Simulation summary

With PBEsol+DMFT, we obtain for Ti6In2CN in Fm-3m a calculated band gap E_g of 0.00 eV.
Calculations on CaLaAgCu in F-43m with r²SCAN yield an EPC constant λ of 0.515 and a conduction-electron mean free path at 300 K of 4.892 nm.
With HSE06, we obtain for Sr3S2Te in P-3m1 a calculated direct gap E_g,dir of 3.020 eV.
Calculations on Cu2FeI4 in I-42m with MACE-MPA-0 (machine-learned potential) yield a mean atomic volume of 32.8 Å³/atom.
With r²SCAN, we obtain for K2CoF2Br2 in C2/m (-1% biaxial strain in the (001) plane) (remark: doubtful: the cells may be in different spin or electronic states, so their differences needn't come from the stated change) a min. optical phonon freq. at Γ (imag. as negative) of 48.38 cm-1.
Calculations on SnHfGe2 in P3m1 with r²SCAN yield a mean atomic volume of 28.5 Å³/atom.
Calculations on ZnFeP2O7 in P1 with SCAN (remark: doubtful: it includes the strain energy of another functional's geometry) yield an E_f of -2.20 eV atom⁻¹.
Calculations on Sn6SiO8 in F-43m with LDA (remark: doubtful: it includes the strain energy of another functional's geometry) yield an E_f of -1.82 eV atom⁻¹.
With r²SCAN, we obtain for NaSbSSe in R3m (on the lattice of NaIrSSe) an average nearest-neighbor distance of 2.660 Å and a ⟨d⟩ from the Sb site to its 6 NNs of 2.688 Å.
With HSE06, we obtain for CuAlTe2 in I-42d (-2.4% biaxial strain in the (001) plane, other dimensions held) a min. optical phonon freq. at Γ (imag. as negative) of 54.84 cm-1.
With r²SCAN, we obtain for SrAlGaB2O7 in R3 an average high-frequency dielectric constant of 2.447, a static refractive index n(0) averaged over directions of 1.564 and a Δn (n_e − n_o) of -0.059.
With PBEsol, we obtain for TiRuCu in I4mm a ρ_0λ averaged over transport directions of 10.20 10⁻¹⁶ Ω m², an in-plane ρλ product of 12.53 10⁻¹⁶ Ω m², an out-of-plane (c-axis) ρλ product of 7.429 10⁻¹⁶ Ω m², a Voigt-Reuss-Hill Poisson ratio ν_VRH of 0.341, a polycrystalline longitudinal sound velocity of 5.745 km/s and a S-wave velocity of the polycrystalline material of 2.820 km/s.
With LDA, we obtain for full-Heusler TiFe2Ge a mean atomic volume of 11.4 Å³/atom.
Calculations on LaYPtGe in Amm2 with HSE06 yield a S-wave velocity of the polycrystalline material of 2.058 km/s and a θ_D^el of 235.4 K.
With r²SCAN, we obtain for CaRhNiSi2 in I-4m2 (-1.2% [110] uniaxial strain) a mean density of states in a window of roughly ±0.2 eV centred on E_F of 0.537 states/eV per atom, an elastic strain energy of 1.215 meV atom⁻¹ and a uniaxial tensile stress (negative in compression) of -1.941 GPa.
Calculations on copper aluminum selenide in P42/m with HSE06+D3(BJ) (remark: doubtful: it includes the strain energy of another functional's geometry) yield an E_f of -0.59 eV atom⁻¹.
With HSEsol+SOC, we obtain for L12 Cu3Al a mean density of states in a window of roughly ±0.4 eV centred on E_F of 0.243 states/eV per atom.
Calculations on Ti4InC2S in P-6m2 with PBEsol yield a ρ(300 K) of 17.0 micro-ohm cm.
Calculations on YAl2ScO6 in P1 with optB88-vdW (remark: doubtful) yield a hole effective mass (harmonic mean over directions) of 5.328 m₀.
Calculations on PdPbCl6 in R-3m with r²SCAN (remark: doubtful) yield an ε_s of 12.3.
Calculations on Na2ThBr3Cl3 in P31m with HSE06+D3(BJ) yield a VRH shear modulus G of 7.43 GPa, an isotropic Young's modulus in the Voigt–Reuss–Hill (VRH) scheme of 19.06 GPa, a highest zone-center phonon frequency of the computed cell of 272.5 cm-1, a Na2ThBr6–Na2ThCl6 mixing energy (P-31m endmembers as reference) of 0.656 meV atom⁻¹ and a Voigt-Reuss-Hill Poisson ratio ν_VRH of 0.283.
With MACE-MPA-0 (machine-learned potential), we obtain for Mg2Ga in P4/nmm a min. optical phonon freq. at Γ (imag. as negative) of 77.80 cm-1.
With GFN1-xTB (tight binding), we obtain for Sn2Si in C2/m a mean atomic volume of 28.9 Å³/atom.
With HSE06, we obtain for BaPtP2 in P2/m a min. optical phonon freq. at Γ (imag. as negative) of 73.34 cm-1.